First-principles data

Within LAK on r²SCAN geometries, an O atom (bonded to 2 In and 1 Ga; 3.62 Å from the defect) at interstitial H (charge -1; as H on metal; nearest metals In at 1.9 Å, In at 1.9 Å, In at 2.4 Å, In at 3.1 Å and In at 3.2 Å) in amorphous oxide of In and Ga in the atomic ratio 3:1 (remark: such values missed their lab check; a learned potential made the glass; usually not the lowest form at this charge) is found to have a quadrupole coupling C_Q of ¹⁷O of 4.68 MHz.